Simulation summary

Ca3BSbO3 in P63/mmc, #194 was studied in r2SCAN meta-GGA, where its crystallographic density Dx equals 3.427 g/cm^3, its avg. NN distance rNN equals 1.998 Å, its unit-cell parameter a equals 5.132 Å, its unit-cell parameter c equals 12.78 Å and its mean first-shell distance ⟨R⟩ for the Ca site equals 2.464 Å.

Within SevenNet-l3i5 (machine-learned potential), Ba2ScZrO6 in Fm-3m, #225 is found to have a longitudinal wave velocity of the polycrystalline aggregate of 6.277 km s⁻¹, a polycrystalline shear wave velocity of 3.409 km s⁻¹ and an elastic-constant Debye temperature TD of 457.3 K.